Relaxed structures from a DFT study of an adlayer of cod on Al/Cu-terminated θ-CuAl2(101)

They can include metastable forms and reference structures, such as a clean host or a free molecule. Learned potentials proposed many of the starting structures, and made any amorphous part.

A slab (Al64C64Cu32H96), relaxed in rev-vdW-DF2 with the first 40 atoms held:
256
Lattice="14.366 0 0 -5.9777 13.0633 0 0 0 25" pbc="T T F"
Al 4.841 0.175 6
Al 9.481 1.808 6
Al -0.245 3.441 6
Al 4.395 5.074 6
Al 9.035 6.707 6
Al -0.691 8.339 6
Al 3.949 9.972 6
Al 8.589 11.605 6
Cu 0.677 1.055 6.348
Cu 5.317 2.688 6.348
Cu 9.958 4.321 6.348
Cu 0.232 5.954 6.348
Cu 4.872 7.587 6.348
Cu 9.512 9.22 6.348
Cu -0.214 10.852 6.348
Cu 4.426 12.485 6.348
Al 12.49 0.901 6.696
Al 2.764 2.534 6.696
Al 7.404 4.167 6.696
Al -2.322 5.8 6.696
Al 2.318 7.433 6.696
Al 6.958 9.066 6.696
Al -2.768 10.699 6.696
Al 1.872 12.332 6.696
Al 7.045 1.556 7.896
Al 11.685 3.189 7.896
Al 1.959 4.822 7.896
Al 6.599 6.455 7.896
Al -3.127 8.088 7.896
Al 1.513 9.721 7.896
Al 6.153 11.353 7.896
Al -3.573 12.986 7.896
Cu 4.492 1.402 8.244
Cu 9.132 3.035 8.244
Cu -0.594 4.668 8.244
Cu 4.046 6.301 8.244
Cu 8.686 7.934 8.244
Cu -1.04 9.567 8.244
Cu 3.6 11.2 8.244
Cu 8.24 12.833 8.244
Al 10.001 0.665 8.61
Al 0.27 2.302 8.593
Al 4.915 3.931 8.611
Al 9.551 5.568 8.592
Al -0.173 7.197 8.611
Al 4.465 8.834 8.593
Al 9.108 10.463 8.611
Al -0.621 12.099 8.593
Al 12.498 0.858 9.635
Al 7.412 4.125 9.634
Al 2.325 7.391 9.633
Al -2.76 10.656 9.635
Al 2.738 2.514 9.668
Al -2.347 5.779 9.669
Al 6.933 9.046 9.669
Al 1.847 12.312 9.669
Cu 3.529 0.1 10.181
Cu 8.23 1.749 10.2
Cu 12.809 3.366 10.181
Cu 3.143 5.014 10.201
Cu 7.723 6.632 10.18
Cu -1.944 8.279 10.201
Cu 2.637 9.898 10.181
Cu 7.337 11.545 10.201
Al 0.833 0.055 10.609
Al 5.43 1.628 10.573
Al 10.113 3.322 10.609
Al 0.345 4.893 10.573
Al 5.024 6.589 10.61
Al 9.624 8.158 10.573
Al -0.061 9.852 10.609
Al 4.538 11.425 10.572
Cu 11.781 1.858 11.744
Cu 6.692 5.125 11.743
Cu 1.607 8.39 11.743
Cu -3.477 11.655 11.744
Cu 7.151 0.296 11.796
Cu 2.066 3.56 11.796
Cu -3.022 6.824 11.797
Cu 6.258 10.092 11.797
Al -0.098 2.37 12.147
Al 9.179 5.635 12.149
Al -0.99 12.168 12.147
Al 4.094 8.904 12.15
Al 9.648 0.694 12.268
Al 2.704 1.268 12.272
Al 7.134 2.837 12.263
Al 4.562 3.96 12.269
Al 11.983 4.532 12.273
Al 2.046 6.101 12.264
Al -0.524 7.224 12.268
Al 6.894 7.798 12.272
Al -3.041 9.365 12.265
Al 8.756 10.49 12.267
Al 1.808 11.065 12.271
Al 6.24 12.632 12.264
H 9.453 2.635 13.457
H 4.365 5.902 13.459
H -0.722 9.164 13.458
H 8.56 12.429 13.457
H 7.154 0.724 13.916
H 2.07 3.986 13.916
H -3.018 7.249 13.915
H 6.262 10.517 13.917
C 9.071 1.714 13.976
C 7.544 1.763 13.962
C 2.458 5.027 13.962
C 3.985 4.98 13.977
C -1.102 8.242 13.977
C -2.629 8.29 13.963
C 8.179 11.507 13.976
C 6.652 11.557 13.963
C 3.162 0.478 14.101
C -0.573 3.043 14.059
C 12.442 3.742 14.102
C 8.704 6.312 14.06
C 7.352 7.009 14.101
C 3.617 9.578 14.062
C 2.266 10.278 14.101
C -1.465 12.84 14.06
H 11.637 3.002 14.218
H 0.187 3.814 14.248
H 6.548 6.268 14.217
H 9.463 7.086 14.246
H 1.461 9.538 14.218
H -3.621 12.802 14.217
H 5.274 0.546 14.253
H 4.377 10.349 14.252
H 13.641 0.957 14.546
H 3.456 7.494 14.549
H -1.634 10.756 14.541
H 8.561 4.227 14.552
H 5.735 2.601 14.735
H 0.647 5.863 14.735
H 9.926 9.122 14.738
H 4.843 12.392 14.739
H 2.402 2.378 14.839
H 11.685 5.643 14.841
H 6.589 8.909 14.837
H 1.503 12.178 14.837
H 10.887 1.627 15.05
C -0.367 1.877 15.033
C 8.914 5.15 15.038
C 3.82 8.412 15.036
H -4.37 11.423 15.048
C -1.265 11.67 15.03
C 6.764 2.43 15.1
H 5.799 4.9 15.055
C 1.675 5.691 15.101
H 0.714 8.16 15.05
C -3.411 8.952 15.102
H -0.189 11.505 15.149
C 5.872 12.223 15.102
C 3.068 1.57 15.179
H 0.71 1.722 15.158
H 4.062 2.03 15.215
C -2.018 4.833 15.182
H 9.991 5 15.165
H -1.023 5.291 15.22
C 7.255 8.101 15.179
H 4.896 8.251 15.158
H 8.249 8.562 15.216
C 2.17 11.371 15.178
H 3.164 11.833 15.213
H 12.238 0.158 15.302
C 9.838 1.809 15.31
H 7.154 3.428 15.3
C 4.748 5.077 15.313
H 2.065 6.688 15.305
C -0.335 8.339 15.311
H -3.023 9.95 15.305
C 8.947 11.603 15.31
H 9.794 2.865 15.616
H 4.7 6.133 15.619
H -0.381 9.395 15.617
H -5.464 12.659 15.617
H 6.854 0.565 16.185
H 1.766 3.824 16.184
H 11.051 7.086 16.185
H 5.963 10.359 16.188
H 8.923 0.11 16.336
H 12.233 1.931 16.267
H 3.834 3.376 16.335
H 7.146 5.201 16.27
H -1.245 6.637 16.337
H 2.056 8.468 16.274
H 8.031 9.904 16.335
H -3.026 11.727 16.271
C 6.662 1.624 16.419
C 13.32 1.88 16.427
C 1.572 4.883 16.418
C 8.233 5.153 16.43
C -3.51 8.144 16.42
C 3.144 8.418 16.43
C 5.772 11.418 16.421
C -1.938 11.676 16.426
H 1.857 0.415 16.584
C 9.529 0.982 16.584
C 2.623 1.203 16.633
H 11.134 3.679 16.585
C 4.439 4.248 16.585
C 11.9 4.467 16.636
H 6.043 6.948 16.584
C -0.642 7.511 16.585
C 6.807 7.738 16.633
H 0.959 10.219 16.584
C 8.639 10.774 16.583
C 1.725 11.007 16.633
H 5.623 1.657 16.745
H 0.532 4.913 16.743
H 9.816 8.173 16.746
H 4.734 11.452 16.75
H 13.52 0.889 16.858
H 8.435 4.163 16.863
H 3.345 7.429 16.864
H -1.738 10.686 16.858
H 10.479 0.603 16.986
H 5.389 3.87 16.988
H 0.309 7.135 16.987
H 9.588 10.394 16.984
H 2.113 2.079 17.062
H 11.389 5.344 17.063
H 6.294 8.614 17.058
H 1.213 11.884 17.059
C -0.702 2.903 17.455
C 8.574 6.179 17.457
C 3.489 9.445 17.454
C -1.59 12.701 17.451
C 3.715 0.787 17.574
C 7.525 2.06 17.563
C -1.376 4.051 17.579
C 2.432 5.319 17.564
C 7.897 7.326 17.578
C -2.649 8.582 17.565
C 2.816 10.594 17.576
C 6.637 11.853 17.565
C 8.826 1.76 17.655
C 3.733 5.024 17.657
C -1.348 8.286 17.656
C 7.937 11.552 17.655
H 0.119 2.683 18.146
H 9.395 5.962 18.149
H 4.311 9.227 18.146
H -0.768 12.481 18.141
H 7.058 2.67 18.345
H 1.961 5.927 18.346
H -3.119 9.189 18.347
H 6.17 12.463 18.347
H 3.99 1.493 18.366
H -1.105 4.756 18.373
H 8.168 8.033 18.37
H 3.09 11.302 18.366
H 9.414 2.122 18.505
H 4.32 5.386 18.508
H -0.761 8.649 18.507
H 8.526 11.913 18.506

A slab (Al64C64Cu32H96), relaxed in rev-vdW-DF2 with the first 40 atoms held:
256
Lattice="14.366 0 0 -5.9777 13.0633 0 0 0 25" pbc="T T F"
Al 4.841 0.175 6
Al 9.481 1.808 6
Al -0.245 3.441 6
Al 4.395 5.074 6
Al 9.035 6.707 6
Al -0.691 8.339 6
Al 3.949 9.972 6
Al 8.589 11.605 6
Cu 0.677 1.055 6.348
Cu 5.317 2.688 6.348
Cu 9.958 4.321 6.348
Cu 0.232 5.954 6.348
Cu 4.872 7.587 6.348
Cu 9.512 9.22 6.348
Cu -0.214 10.852 6.348
Cu 4.426 12.485 6.348
Al 12.49 0.901 6.696
Al 2.764 2.534 6.696
Al 7.404 4.167 6.696
Al -2.322 5.8 6.696
Al 2.318 7.433 6.696
Al 6.958 9.066 6.696
Al -2.768 10.699 6.696
Al 1.872 12.332 6.696
Al 7.045 1.556 7.896
Al 11.685 3.189 7.896
Al 1.959 4.822 7.896
Al 6.599 6.455 7.896
Al -3.127 8.088 7.896
Al 1.513 9.721 7.896
Al 6.153 11.353 7.896
Al -3.573 12.986 7.896
Cu 4.492 1.402 8.244
Cu 9.132 3.035 8.244
Cu -0.594 4.668 8.244
Cu 4.046 6.301 8.244
Cu 8.686 7.934 8.244
Cu -1.04 9.567 8.244
Cu 3.6 11.2 8.244
Cu 8.24 12.833 8.244
Al 9.999 0.683 8.607
Al 0.257 2.308 8.588
Al 4.845 3.933 8.588
Al 9.559 5.566 8.57
Al -0.134 7.178 8.63
Al 4.45 8.824 8.614
Al 9.122 10.467 8.616
Al -0.584 12.126 8.607
Al 7.36 4.126 9.549
Al 12.502 0.835 9.621
Al -2.723 10.683 9.618
Al 1.901 12.31 9.643
Al 2.721 2.502 9.657
Al -2.372 5.753 9.684
Al 6.939 9.019 9.657
Al 2.312 7.397 9.81
Cu 3.575 0.132 10.19
Cu 8.151 1.807 10.223
Cu 12.802 3.33 10.198
Cu 7.775 6.565 10.187
Cu -1.923 8.277 10.172
Cu 2.633 9.917 10.184
Cu 7.329 11.537 10.212
Cu 3.082 5.041 10.252
Al 5.197 6.387 10.509
Al 0.127 9.662 10.496
Al 4.65 11.395 10.497
Al 0.809 0.019 10.61
Al 5.387 1.838 10.596
Al 10.087 3.309 10.59
Al 9.69 8.103 10.564
Al 0.258 4.954 10.658
Cu 7.02 0.301 11.664
Cu 11.722 1.725 11.713
Al 4.333 8.71 11.695
Cu -3.473 11.666 11.708
Cu 1.986 3.522 11.764
Cu 6.849 4.908 11.773
Cu -2.916 6.819 11.835
Cu 6.339 10.076 11.817
Al 9.278 5.596 12.121
Al -0.364 7.487 12.127
Cu 2.018 8.384 12.11
Al -0.172 2.311 12.152
Al 11.888 4.443 12.249
Al 6.985 7.756 12.206
Al -2.958 9.394 12.2
Al 8.826 10.402 12.23
Al 1.559 11.12 12.247
Al -1.076 12.214 12.196
Al 9.479 0.947 12.262
Al 2.6 1.245 12.273
Al 4.524 4.279 12.269
Al 1.921 5.965 12.518
Al 6.169 12.529 12.456
Al 6.979 2.656 12.668
H 4.035 10.183 13.214
H 8.538 12.255 13.466
C 3.344 9.386 13.597
H -2.874 7.217 13.826
C -2.541 8.286 13.873
C -1.034 8.314 13.932
H 6.371 10.226 13.87
H 5.139 0.875 14.011
H 2.269 3.797 13.995
C 8.733 6.18 14.04
C 7.406 6.925 14.013
H -0.7 9.367 13.953
C 2.067 10.158 13.959
C 8.246 11.304 13.995
C -1.501 13.057 14.034
C 3.058 0.532 14.13
H 7.218 0.519 14.147
C -0.75 2.859 14.068
C 12.288 3.616 14.073
C 4.022 5.032 14.142
H 6.578 6.192 14.075
H 1.228 9.472 14.147
C 6.722 11.265 14.076
C 9.063 1.617 14.184
H 11.456 2.895 14.177
C 2.509 4.86 14.216
H 4.279 6.108 14.155
H -3.638 12.769 14.189
H 9.414 2.655 14.273
H 9.517 6.896 14.341
C 7.558 1.547 14.374
H 0.047 3.562 14.357
H 4.751 7.932 14.376
H 13.126 0.809 14.461
H 8.125 4.189 14.48
H 3.937 12.772 14.548
H -0.253 6.458 14.578
H 5.056 3.251 14.717
H 9.983 9.044 14.691
H -0.874 11.052 14.66
H 11 1.044 14.801
H 11.43 5.485 14.787
H 0.794 7.803 14.78
C 4.102 8.733 14.766
H 6.567 8.759 14.798
H 1.935 2.207 14.921
H 9.786 4.519 14.896
H 5.962 4.712 14.918
C 8.779 4.952 14.941
C -0.247 7.493 14.947
H -4.254 11.452 14.948
C 9.972 0.707 15.008
H 0.358 1.268 14.988
C -0.681 1.623 14.96
C -3.332 8.928 15.009
H 1.885 12.047 15.035
C 4.964 4.281 15.098
C 12.149 4.723 15.129
C 7.248 7.968 15.12
H 4.955 11.587 15.14
C -0.968 12.065 15.095
C 2.772 1.566 15.232
H 0.657 4.989 15.248
H -1.256 5.242 15.169
H 8.224 8.457 15.231
H 4.788 9.481 15.183
H -2.946 9.948 15.151
C 2.231 11.025 15.228
H 3.635 2.238 15.276
C 9.071 11.489 15.288
H 0.06 12.366 15.334
H 3.303 11.117 15.435
C 6.017 11.652 15.374
C 1.701 5.257 15.456
H 1.724 6.338 15.546
H 5.814 1.822 15.556
H 2.207 8.152 15.583
H -5.467 12.531 15.594
H 6.213 12.699 15.599
C 6.89 2.013 15.673
H 7.01 3.093 15.745
C 3.253 8.162 15.912
H -3.031 7.109 16.146
H 3.55 7.124 16.079
H -2.801 11.752 16.188
H 12.026 1.767 16.307
H 6.173 6.526 16.315
H 0.768 9.782 16.253
C 13.119 1.69 16.398
H 7.23 4.929 16.421
C 8.326 4.996 16.425
C -3.292 8.158 16.355
C -1.731 11.858 16.417
C 9.832 0.446 16.535
H 11.005 3.511 16.52
C -0.455 7.355 16.495
C 6.751 7.445 16.495
H 8.572 9.685 16.464
H 6.628 9.865 16.455
C 1.549 10.512 16.526
H 1.851 0.163 16.627
C 4.793 4.106 16.642
C 11.751 4.323 16.57
C 9.031 10.669 16.607
C 2.437 1.089 16.677
H -1.082 6.465 16.65
C 6.188 10.834 16.692
H 3.014 12.818 16.676
H 4.123 3.252 16.801
H 2.252 3.633 16.809
H 10.069 8.137 16.784
H -1.401 10.892 16.815
H 4.746 12.954 16.849
H 13.332 0.719 16.873
H 8.687 4.057 16.86
C 1.982 4.693 16.874
H 0.528 7.09 16.912
H 6.04 8.157 16.935
H -4.298 10.479 16.905
H 7.256 0.351 17.049
H 5.765 3.776 17.029
H 11.235 5.178 17.033
H 1.01 11.34 17.011
C 7.207 1.452 17.088
H 1.762 1.83 17.125
H 5.182 10.634 17.088
C 3.306 8.884 17.225
C -0.802 2.772 17.322
C -2.335 8.739 17.342
C -1.452 3.936 17.433
H 1.025 4.735 17.409
C 8.657 6.115 17.358
C -1.033 8.436 17.354
C 9.645 1.576 17.49
C 4.312 5.221 17.511
C 7.875 7.197 17.452
C 2.51 9.92 17.519
C -1.555 12.897 17.471
C 3.603 0.882 17.595
H 6.32 1.686 17.694
C 3.005 5.455 17.65
C 8.345 11.387 17.732
C 8.413 2.008 17.774
C 7.012 11.481 17.76
H 10.515 1.984 18.014
H 0.055 2.575 17.973
H 9.515 6.007 18.028
H 4.016 8.521 17.976
H -2.72 9.487 18.043
H 5.044 5.807 18.076
H -0.369 8.925 18.074
H -1.108 4.675 18.164
H 8.099 7.978 18.188
H -0.722 12.771 18.169
H 2.654 6.258 18.307
H 3.77 1.616 18.39
H 8.259 2.783 18.532
H 2.59 10.399 18.501
H -5.405 11.866 18.5
H 6.504 12.039 18.554

A slab (Al64C64Cu32H96), relaxed in rev-vdW-DF2 with the first 40 atoms held:
256
Lattice="14.366 0 0 -5.9777 13.0633 0 0 0 25" pbc="T T F"
Al 4.841 0.175 6
Al 9.481 1.808 6
Al -0.245 3.441 6
Al 4.395 5.074 6
Al 9.035 6.707 6
Al -0.691 8.339 6
Al 3.949 9.972 6
Al 8.589 11.605 6
Cu 0.677 1.055 6.348
Cu 5.317 2.688 6.348
Cu 9.958 4.321 6.348
Cu 0.232 5.954 6.348
Cu 4.872 7.587 6.348
Cu 9.512 9.22 6.348
Cu -0.214 10.852 6.348
Cu 4.426 12.485 6.348
Al 12.49 0.901 6.696
Al 2.764 2.534 6.696
Al 7.404 4.167 6.696
Al -2.322 5.8 6.696
Al 2.318 7.433 6.696
Al 6.958 9.066 6.696
Al -2.768 10.699 6.696
Al 1.872 12.332 6.696
Al 7.045 1.556 7.896
Al 11.685 3.189 7.896
Al 1.959 4.822 7.896
Al 6.599 6.455 7.896
Al -3.127 8.088 7.896
Al 1.513 9.721 7.896
Al 6.153 11.353 7.896
Al -3.573 12.986 7.896
Cu 4.492 1.402 8.244
Cu 9.132 3.035 8.244
Cu -0.594 4.668 8.244
Cu 4.046 6.301 8.244
Cu 8.686 7.934 8.244
Cu -1.04 9.567 8.244
Cu 3.6 11.2 8.244
Cu 8.24 12.833 8.244
Al 0.107 2.284 8.516
Al 10.032 0.696 8.598
Al 4.945 3.906 8.582
Al 9.568 5.54 8.632
Al -0.182 7.155 8.614
Al 4.468 8.836 8.623
Al 9.082 10.446 8.552
Al -0.565 12.14 8.584
Al 2.525 2.423 9.449
Al -2.74 10.721 9.514
Al 6.959 9.027 9.625
Al 12.501 0.81 9.684
Al 1.975 12.341 9.71
Al 7.389 4.08 9.776
Al -2.389 5.766 9.8
Al 2.326 7.373 9.785
Cu 3.574 0.079 10.226
Cu 8.18 1.731 10.239
Cu 12.819 3.351 10.249
Cu 3.237 4.934 10.213
Cu 7.789 6.625 10.171
Cu -2.016 8.285 10.209
Cu 2.607 9.934 10.162
Cu 7.317 11.549 10.23
Al 0.594 4.568 10.416
Al 5.284 6.342 10.437
Al 0.212 9.454 10.373
Al 10.218 3.239 10.582
Al 9.798 8.07 10.586
Al 4.516 11.566 10.586
Al -4.746 12.277 10.645
Cu 6.079 0.238 10.871
Al 4.556 2.192 11.085
Al -0.292 6.911 11.501
Al 4.138 8.693 11.683
Cu -3.433 9.95 11.699
Cu 6.136 10.085 11.7
Cu 11.899 1.742 11.808
Cu 2.309 3.325 11.763
Al 9.495 5.636 11.855
Cu 7.168 5.048 12.039
Al 9.62 0.89 12.127
Cu 1.811 8.377 12.107
Al 1.218 11.235 12.115
Al -0.057 2.44 12.216
Al 2.056 5.922 12.224
Al 6.704 7.793 12.173
Al -1.596 11.776 12.185
Al 2.271 0.985 12.315
Al 6.91 2.518 12.31
Al 12.007 4.593 12.34
Cu -2.826 7.133 12.301
Al 8.581 10.177 12.278
Al 4.761 4.534 12.387
Al 6.184 12.507 12.514
Al -1.305 9.142 12.709
H 3.791 10.255 13.026
C 3.091 9.522 13.507
H 8.549 12.101 13.47
H 4.982 0.555 13.632
C 8.211 5.965 13.739
H 9.056 6.692 13.665
H 7.13 0.521 13.8
H 9.34 2.638 13.911
H 2.216 3.875 13.923
C 6.991 6.856 13.939
H 6.214 10.298 13.941
C 1.89 10.41 13.878
C -1.684 12.804 13.941
C 9.016 1.584 13.978
C 2.42 4.965 13.985
C 8.184 11.181 14.008
C 2.926 0.369 14.134
C 7.495 1.538 14.057
C -0.649 2.907 14.134
H 11.56 2.899 14.059
C 12.379 3.647 14.131
C 3.908 5.184 14.146
H 6.085 6.255 14.088
H 0.999 9.799 14.091
C 6.668 11.283 14.172
H 4.1 6.263 14.283
H 4.61 8.178 14.255
H -3.785 12.651 14.341
H 13.228 0.832 14.423
H 8.116 3.955 14.435
C -2.467 7.612 14.364
H 0.128 3.602 14.489
H -1.935 6.67 14.504
H 0.436 5.499 14.563
H 4.174 12.947 14.576
H 9.649 4.703 14.709
C -1.464 8.709 14.652
C 3.933 8.947 14.667
H 4.765 3.344 14.759
C 8.566 4.893 14.774
H 6.533 8.786 14.816
H -4.242 10.897 14.784
H -0.547 11.148 14.79
H 0.493 1.252 14.866
H 10.926 1.393 14.887
C -0.545 1.608 14.943
H 2.21 2.296 14.876
H 10.039 8.524 14.94
H 1.782 12.308 14.918
C 9.955 0.882 14.982
C 1.455 5.596 14.978
H 1.661 6.669 14.988
H -1.977 9.607 15.026
H 4.601 9.741 15.027
H 5.676 1.801 15.077
H 11.309 5.267 15.071
C 7.084 7.878 15.085
C 2.17 11.301 15.102
C -1.021 12.079 15.139
C 2.857 1.469 15.213
C 4.676 4.356 15.172
H 5.704 4.744 15.165
H 10.084 6.787 15.247
H 8.132 8.188 15.164
C 9.146 11.183 15.213
H 3.255 11.419 15.17
H 3.857 1.906 15.285
C 6.729 2.015 15.303
C 12.096 4.553 15.335
H -0.172 7.179 15.282
C 10.691 7.7 15.28
H 0.591 8.733 15.254
H 4.945 11.669 15.285
H 6.795 3.1 15.384
H -1.378 5.158 15.549
C -0.331 8.226 15.544
C 6.017 11.725 15.481
H -5.117 12.237 15.511
H -0.191 12.7 15.495
H 2.139 8.276 15.639
H 6.225 12.774 15.678
C 3.202 8.356 15.881
H 3.551 7.335 16.048
H -2.957 11.681 16.044
H 7.05 4.839 16.296
C 8.144 4.951 16.265
H 5.937 6.509 16.327
H 12.281 1.391 16.423
C 13.373 1.519 16.429
H 11.149 2.92 16.381
H 1.533 3.965 16.402
C 1.424 5.062 16.433
H 8.419 9.502 16.44
H 0.789 10.187 16.358
C -1.908 11.734 16.359
C 9.705 0.622 16.5
C 6.567 7.401 16.473
C 1.641 10.856 16.499
H 1.628 0.319 16.619
H 3.459 3.367 16.645
C 11.651 3.86 16.645
C 4.237 4.14 16.647
H 6.468 9.897 16.571
C 9.008 10.419 16.55
H 2.97 12.898 16.579
H 7.095 0.374 16.69
C 2.387 1.114 16.657
C 6.94 1.459 16.738
H 8.542 4.013 16.668
H -1.638 10.733 16.717
H 13.781 0.576 16.817
H 0.416 5.245 16.831
C -3.331 7.994 16.77
H -2.831 8.972 16.812
H -4.349 10.112 16.828
C 6.191 10.929 16.808
H 10.631 0.17 16.883
H 5.905 8.159 16.91
H 1.211 11.728 17.012
H 1.859 1.991 17.058
H 10.885 4.479 17.131
C -0.404 8.29 17.093
H 5.104 3.696 17.168
C 8.476 6.034 17.239
C 3.337 9.126 17.16
H 5.979 1.593 17.254
H 10.075 8.103 17.288
H 5.2 10.881 17.278
C 9.302 1.704 17.449
C -0.725 2.6 17.424
C 3.712 5.293 17.438
C 2.431 5.676 17.357
C 7.694 7.105 17.413
H -0.801 9.263 17.428
C 2.64 10.235 17.433
C -2.501 7.026 17.545
H 0.631 8.258 17.467
C -1.771 12.689 17.503
C 3.461 0.728 17.631
C 8.021 2.063 17.576
C -1.573 3.622 17.58
C -1.188 7.185 17.732
C 8.472 11.247 17.678
C 7.165 11.493 17.791
H 9.328 5.877 17.905
H 4.048 8.752 17.904
H 11.355 6.203 18.049
H 2.095 6.528 17.959
H 10.063 2.149 18.095
H 0.133 2.503 18.095
H 4.393 5.823 18.112
H 7.916 7.834 18.199
H -0.989 12.478 18.24
H 7.733 2.812 18.321
H -1.392 4.365 18.362
H -0.644 6.491 18.38
H 2.806 10.741 18.391
H -5.178 11.677 18.387
H 3.641 1.402 18.475
H 6.784 12.134 18.592
